First-principles data

Q: What does HSE06 give for cesium incorporated on the barium sublattice (Cs<sub>Ba</sub>) in orthorhombic perovskite BaTiO<sub>3</sub> (1 out of 8)?
A: The computed energy of the lowest unoccupied state relative to the highest occupied state is 0.000 eV.

Task: estimate the PET-OMat-S+D3(BJ) (machine-learned potential) result for As substituting for N (next to 3 In and 1 Sc) in Sc2In3AlN6 (P31m) (1 in 18).
Answer: substitutional energy 2.14 eV

Q: What does GGA-PBEsol give for tetragonal GeS<sub>2</sub> (I-42d)?
A: The formation energy is -0.35 eV per atom.
As measured, GeS2 (phase not stated) has a formation enthalpy of -125.4 kJ/mol (298 K).

Task: estimate the r²SCAN+D3(BJ) result for intermetallic Au<sub>6</sub>Cu (P4/mmm).
Answer: D(E) averaged from about 0.4 eV below to about 0.4 eV above E<sub>F</sub> 0.251 states/eV per atom